| Compound | System | Method | Remark | Result |
|---|---|---|---|---|
| N on O's site near the interface of amorphous Al2O3 on β-Ga2O3(-201) | 3.3 Å into the β-Ga2O3 from interface 1 | HISS | one site in one model; the same calculation in HSE06 missed its lab check | (+2/0) charge transition level above the VBM of β-Ga2O3 2.30 eV; (0/-1) charge transition level above the VBM of β-Ga2O3 3.59 eV |
| an O vacancy with added 2 H near the interface of amorphous SiO2 on β-Ga2O3(-201) | 1.0 Å into the β-Ga2O3 from interface 1 | r2SCAN | one site in one model; a metastable level in HSE06; the passivant doesn't stay bonded at the defect; its depth differs with its charge; the same calculation in HSE06 missed its lab check | (+2/+1) charge transition level above the VBM of β-Ga2O3 2.91 eV |